DFT results

Q: What does r²SCAN give for tetragonal GaSc2YO (P4/mmm, no. 123)?
A: The magnitude of the O quadrupole coupling constant is 0.380 MHz and the highest zero-field quadrupole resonance frequency of the O nuclei is 0.114 MHz.

Task: estimate the r²SCAN result for monoclinic Al3Pd2Mg2 (C2/m, no. 12).
Answer: magnitude of the Pd quadrupole coupling constant 106 MHz and highest zero-field quadrupole resonance frequency of the Pd nuclei 28.8 MHz

Task: estimate the r²SCAN+rVV10 result for monoclinic C8H2O3Cl2 (C2/c, no. 15).
Answer: magnitude of the Cl quadrupole coupling constant 73.0 MHz and highest zero-field quadrupole resonance frequency of the Cl nuclei 36.8 MHz

Q: What does r²SCAN give for hexagonal Al2PtNiTi2 (P-6m2, no. 187)?
A: The magnitude of the Ni quadrupole coupling constant is 6.71 MHz and the highest zero-field quadrupole resonance frequency of the Ni nuclei is 3.35 MHz.

Task: estimate the r²SCAN+rVV10 result for NaLi2LaBr6 (R3).
Answer: magnitude of the La quadrupole coupling constant 18.3 MHz and highest zero-field quadrupole resonance frequency of the La nuclei 3.91 MHz

Q: What does r²SCAN+rVV10 give for ZrVTe4 (C2/m)?
A: The magnitude of the V quadrupole coupling constant is 3.86 MHz and the highest zero-field quadrupole resonance frequency of the V nuclei is 0.767 MHz.

Q: What does r²SCAN give for LiBi3O4I2 (Amm2)?
A: The magnitude of the O quadrupole coupling constant is 3.51 MHz and the highest zero-field quadrupole resonance frequency of the O nuclei is 1.04 MHz.

Q: What does r²SCAN+rVV10 give for triclinic C15H13BrO5S (P-1, no. 2)?
A: The magnitude of the Br quadrupole coupling constant is 569 MHz and the highest zero-field quadrupole resonance frequency of the Br nuclei is 285 MHz.

Q: What does r²SCAN give for monoclinic GaBiCaO5 (C2/c, no. 15)?
A: The magnitude of the Bi quadrupole coupling constant is 76.1 MHz, the highest zero-field quadrupole resonance frequency of the Bi nuclei is 12.6 MHz, the electric field gradient V_zz at Ga is 3.79 ×10²¹ V/m², the electric field gradient asymmetry η at the gallium nucleus is 0.53, the magnitude of the Ga quadrupole coupling constant is 15.7 MHz and the highest zero-field quadrupole resonance frequency of the Ga nuclei is 8.18 MHz.

Task: estimate the r²SCAN result for orthorhombic MoTiB4 (Immm, no. 71).
Answer: magnitude of the Mo quadrupole coupling constant 2.27 MHz, highest zero-field quadrupole resonance frequency of the Mo nuclei 0.639 MHz, electric field gradient V_zz at B 0.36 ×10²¹ V/m², electric field gradient asymmetry η at the boron nucleus 0.65, magnitude of the B quadrupole coupling constant 0.357 MHz and highest zero-field quadrupole resonance frequency of the B nuclei 0.191 MHz

Q: What does r²SCAN give for tetragonal AlCuSrSi2 (I-4m2, no. 119)?
A: The magnitude of the Cu quadrupole coupling constant is 10.1 MHz, the highest zero-field quadrupole resonance frequency of the Cu nuclei is 5.03 MHz, the electric field gradient V_zz at Al is -1.41 ×10²¹ V/m², the electric field gradient asymmetry η at the aluminum nucleus is 0.00, the magnitude of the Al quadrupole coupling constant is 5.00 MHz and the highest zero-field quadrupole resonance frequency of the Al nuclei is 1.50 MHz.

Task: estimate the r²SCAN+rVV10 result for triclinic C15H15NO4S (P-1, no. 2).
Answer: magnitude of the S quadrupole coupling constant 10.0 MHz and highest zero-field quadrupole resonance frequency of the S nuclei 5.11 MHz

Q: What does r²SCAN+U give for rhombohedral Mo3LiCs2F12 (R-3m, no. 166)?
A: The magnitude of the Li quadrupole coupling constant is 0.026 MHz, the highest zero-field quadrupole resonance frequency of the Li nuclei is 0.013 MHz, the electric field gradient V_zz at Mo is -11.9 ×10²¹ V/m², the electric field gradient asymmetry η at the molybdenum nucleus is 0.18, the magnitude of the Mo quadrupole coupling constant is 6.34 MHz and the highest zero-field quadrupole resonance frequency of the Mo nuclei is 1.89 MHz.

Q: What does r²SCAN+rVV10 give for Cs2Li2PaSe4 (C2/m)?
A: The magnitude of the Li quadrupole coupling constant is 0.048 MHz and the highest zero-field quadrupole resonance frequency of the Li nuclei is 0.026 MHz.

Task: estimate the r²SCAN+rVV10 result for CsNbOBr4 (C2).
Answer: magnitude of the Nb quadrupole coupling constant 91.5 MHz, highest zero-field quadrupole resonance frequency of the Nb nuclei 15.1 MHz, electric field gradient V_zz at O -1.82 ×10²¹ V/m², electric field gradient asymmetry η at the oxygen nucleus 0.33, magnitude of the O quadrupole coupling constant 1.12 MHz and highest zero-field quadrupole resonance frequency of the O nuclei 0.330 MHz

Task: estimate the r²SCAN result for monoclinic CoLaN3 (C2/m, no. 12).
Answer: magnitude of the Co quadrupole coupling constant 29.5 MHz and highest zero-field quadrupole resonance frequency of the Co nuclei 6.31 MHz